According to HSE06, the (11-20) Pb2SnSeTe2 surface (space group P3m1) (8.9 Å thick) has an ionisation energy of 4.90 eV. At the PBEsol level, the (010) Tl5F3Br2 surface (space group C2/m) (4.3 Å thick) shows an ionisation energy of 5.30 eV. At the PBEsol level, the (001) KGaH2 surface (space group Cmcm) (9.0 Å thick) shows an ionisation energy of 2.97 eV. According to r²SCAN, the (11-20) surface of Zn5SSe3Te (space group R3m) (6.0 Å film) has an ionisation energy of 5.86 eV.